Calculated properties

1. Ir in Fm-3m, #225, free-standing 0.68 nm thick (110) film, 5 layers of atoms, upper face decorated with ordered chlorine adatoms (9.5 nm⁻²), J ∥ [1-10], T = 300 K: RPBE on rescaled r2SCAN geometries (remark: not checked against measurements; functionals differ widely on its moments; the adsorbed atoms are so close that they probably repel and overlap) ballistic conductance per width 14.2 G₀/nm, ballistic conductance per cross-sectional area 1.61 ×10¹⁵ S/m², ratio to the bulk's ballistic conductance per area 0.806, ratio to the bulk's conductivity (at the same constant relaxation time) 0.501, ratio to the clean film's ballistic conductance (along the same crystal direction) 0.975
2. Co in Fm-3m, #225, free-standing 0.8 nm thick (111) film, 4-atomic-layer film with current flowing along [1-21] at 300 K: r2SCAN on rescaled PBEsol geometries (remark: not checked against measurements; a lower magnetic state may have been missed) ballistic conductance per width (Fermi level shifted by -0.2 eV) 11.8 G₀/nm, ballistic conductance per width (Fermi level shifted by -0.1 eV) 12.8 G₀/nm, ballistic conductance per width (Fermi level shifted by +0.1 eV) 11.9 G₀/nm, ballistic conductance per width (Fermi level shifted by +0.2 eV) 11.5 G₀/nm
3. AlIr in Pm-3m, #221, free-standing 0.21 nm thick (110) film, 1 atom thick, at 300 K, current in the [001] direction: RPBE on rescaled r2SCAN geometries (remark: not checked against measurements) ballistic conductance per width (Fermi level shifted by -0.2 eV) 5.17 G₀/nm, ballistic conductance per width (Fermi level shifted by -0.1 eV) 4.94 G₀/nm, ballistic conductance per width (Fermi level shifted by +0.1 eV) 3.95 G₀/nm, ballistic conductance per width (Fermi level shifted by +0.2 eV) 3.49 G₀/nm
4. Ru in P6₃/mmc, #194, free-standing 0.41 nm thick (11-20) film, 3-atomic-layer film with current flowing along [0001] at 300 K: PBEsol on rescaled r2SCAN geometries (remark: not checked against measurements; functionals differ widely on its moments) ballistic conductance per width 6.29 G₀/nm, ballistic conductance per cross-sectional area 1.21 ×10¹⁵ S/m², ratio to the bulk's ballistic conductance per area 0.712, ratio to the bulk's conductivity (at the same constant relaxation time) 0.412
5. NiAl in Pm-3m, free-standing 1.07 nm thick (111) film, 13 atomic layers, both faces Al-terminated, with 7.1 Cl atoms/nm² adsorbed in an ordered layer on the top face, 300 K, current along [1-21]: r²SCAN (remark: not checked against measurements) ballistic conductance per width (Fermi level shifted by -0.2 eV) 10.7 G₀/nm, ballistic conductance per width (Fermi level shifted by -0.1 eV) 8.93 G₀/nm, ballistic conductance per width (Fermi level shifted by +0.1 eV) 10.2 G₀/nm, ballistic conductance per width (Fermi level shifted by +0.2 eV) 9.52 G₀/nm
6. NiSi in Pnma, #62, free-standing 1.84 nm thick (010) film, 11 layers of atoms, upper face decorated with ordered hydrogen adatoms (3.5 nm⁻²), J ∥ [100], T = 300 K: PBEsol on rescaled r2SCAN geometries (remark: not checked against measurements) ballistic conductance per width 12.0 G₀/nm, ballistic conductance per cross-sectional area 0.506 ×10¹⁵ S/m², ratio to the bulk's ballistic conductance per area 0.773, ratio to the bulk's conductivity (at the same constant relaxation time) 0.572, ratio to the clean film's ballistic conductance (along the same crystal direction) 0.823
7. PtSi in Pnma, free-standing 0.6 nm thick (001) film, 8 atomic layers, both faces Si-terminated and cut 0.66 Å above the next Pt layer, 300 K, current along [010]: r²SCAN (remark: not checked against measurements) ballistic conductance per width 6.84 G₀/nm, ballistic conductance per cross-sectional area 0.890 ×10¹⁵ S/m², ratio to the bulk's ballistic conductance per area 2.07, ratio to the bulk's conductivity (at the same constant relaxation time) 1.79
8. MoSi₂ in I4/mmm, #139, free-standing 1.81 nm thick (110) film, 8 layers of atoms, upper face decorated with ordered oxygen adatoms (5.6 nm⁻²), J ∥ [1-10], T = 300 K: PBEsol on rescaled r2SCAN geometries (remark: not checked against measurements) ballistic conductance per width 6.20 G₀/nm, ballistic conductance per cross-sectional area 0.266 ×10¹⁵ S/m², ratio to the bulk's ballistic conductance per area 2.19, ratio to the bulk's conductivity (at the same constant relaxation time) 1.22, ratio to the clean film's ballistic conductance (along the same crystal direction) 0.811
9. Au in Fm-3m, #225, free-standing 1.86 nm thick (100) film, 9-atomic-layer film with current flowing along [001] at 300 K: PBEsol on rescaled r2SCAN geometries (remark: not checked against measurements) ballistic conductance per width (Fermi level shifted by -0.2 eV) 19.4 G₀/nm, ballistic conductance per width (Fermi level shifted by -0.1 eV) 19.4 G₀/nm, ballistic conductance per width (Fermi level shifted by +0.1 eV) 20.3 G₀/nm, ballistic conductance per width (Fermi level shifted by +0.2 eV) 20.9 G₀/nm
10. AlRu in Pm-3m, #221, free-standing 1.04 nm thick (100) film, 7 atomic layers, Al-terminated on both sides, T = 300 K, transport along [011]: PBEsol on rescaled r2SCAN geometries (remark: not checked against measurements) ballistic conductance per width 10.5 G₀/nm, ballistic conductance per cross-sectional area 0.781 ×10¹⁵ S/m², ratio to the bulk's ballistic conductance per area 0.570, ratio to the bulk's conductivity (at the same constant relaxation time) 0.584
11. Ag in Fm-3m, #225, free-standing 1.9 nm thick (111) film, 8-atomic-layer film with current flowing along [1-21] at 300 K: r²SCAN (remark: not checked against measurements) ballistic conductance per width 20.7 G₀/nm, ballistic conductance per cross-sectional area 0.847 ×10¹⁵ S/m², ratio to the bulk's ballistic conductance per area 0.976, ratio to the bulk's conductivity (at the same constant relaxation time) 0.952
12. TiSi₂ in Fddd, #70, free-standing 1.85 nm thick (010) film, 27-atomic-layer slab, Si termination on both sides, each truncated 0.72 Å above the underlying Ti layer, current in the [10-1] direction at 300 K, axes chosen so that a < b < c: RPBE on rescaled r2SCAN geometries (remark: not checked against measurements) ballistic conductance per width (Fermi level shifted by -0.2 eV) 11.2 G₀/nm, ballistic conductance per width (Fermi level shifted by -0.1 eV) 10.9 G₀/nm, ballistic conductance per width (Fermi level shifted by +0.1 eV) 9.79 G₀/nm, ballistic conductance per width (Fermi level shifted by +0.2 eV) 9.46 G₀/nm